Computed values

formula; symmetry; case; theory; result; experimental value
Cs2HgTe2; Ibam; -; PBE; "D_calc 4.98 g/cc; atomisation energy per atom 2.09 eV per atom"; -
Pr2AlCrO6; R-3; -; r2SCAN; "D_calc 6.79 g/cc; energy relative to competing phases 7 meV/atom"; -
Heusler Co2MnSi; Fm-3m; -; PBE; "maximum magnetic moment on an individual atom 2.89 μB; magnetization 1.31 T; Fermi-level spin polarization magnitude 100 %; energy of the lowest non-ferromagnetic order relative to the ferromagnetic state 135 meV per magnetic atom"; ordered moment 3.6 μB (L21, for Mn), saturation magnetisation 1.282 T (bulk)
Rb6La2I7Br5; P1; -; r2SCAN+rVV10; E_form -1.9 eV per atom; -
Zr4VGaSb2; I4/mcm; -; PBE; "D_calc 7.50 g/cc; energy relative to competing phases 22 meV/atom; atomisation energy per atom 5.40 eV per atom; density of states at the Fermi level 0.50 per eV per atom"; -
Si(NH3)H4; R3m; -; r2SCAN+D4; E_form -0.1 eV per atom; -
SrAg2SnSe4; Ama2; -; HSEsol; "computed minimum direct band gap 1.60 eV; computed fundamental gap including spin–orbit effects 1.39 eV; D_calc 5.72 g/cc; energy relative to competing phases -2 meV/atom"; -
K5Cu3Br9; Cm; -; r2SCAN+rVV10; "maximum magnetic moment on an individual atom 0.33 μB; magnetization 0.00 T; energy of the lowest non-ferromagnetic order relative to the ferromagnetic state -2 meV per magnetic atom"; -
SrCaFe2O4; I4/mmm; start: r²SCAN; DFT (r2SCAN); band gap of the r2SCAN starting point for G0W0 0.72 eV; -
BaTaCN; P4/nmm; -; HSE06; magnetization M 0.0 μB/atom; -
Ba2SrWO6; P2_1; -; r2SCAN; E_form -2.9 eV per atom; -
lithium vanadyl phosphate; Cmme; -; r2SCAN+U; "volume change upon lithium uptake relative to the lithium-free structure 5.9 %; mean deinsertion voltage from the starting composition to the Li-free host 3.72 V; average Li binding energy 3.72 eV per atom; energy above the convex hull of competing phases for the host emptied of all lithium 17 meV/atom; energy above hull after full Li removal 17 meV/atom"; -
Cs2C3O7; P2_1; -; r2SCAN; "D_calc 3.04 g/cc; atomisation energy per atom 5.31 eV per atom"; -
CuSiNS; Pca2_1; -; r2SCAN; "D_calc 4.05 g/cc; energy relative to competing phases 89 meV/atom; atomisation energy per atom 4.82 eV per atom"; -
CsRbTl2F6; R3; -; HSE06; computed bandgap energy 3.7 eV; -
CaBe2N2; P4/mbm; -; HSE06; computed bandgap energy 1.9 eV; -
LiRhP; F-43m; -; PBE; volume 14 Å3/atom; -
CsCoFeO4; I-4; transition: Curie; r2SCAN linear response, Monte Carlo; TC (linear response) 1580 K; -
kanonaite (MnAlSiO5); -; -; r2SCAN+U; "maximum magnetic moment on an individual atom 3.26 μB; magnetization 0.00 T; energy of the lowest non-ferromagnetic order relative to the ferromagnetic state -53 meV per magnetic atom"; -
NaPbBiTe3; Imm2; -; r2SCAN+rVV10; volume 33 Å3/atom; -
K5CuAs2; P6_3/mmc; -; HSE06; computed minimum direct band gap 1.06 eV; -
Sr7Pd; I4/m; -; r2SCAN; E_form -0.1 eV per atom; -
RuOsTe4; P2_1/c; -; r2SCAN; "D_calc 9.97 g/cc; energy relative to competing phases 13 meV/atom; atomisation energy per atom 4.17 eV per atom"; -
UNi3Al2; P6/mmm; -; r2SCAN; magnetization M 0.0 μB/atom; -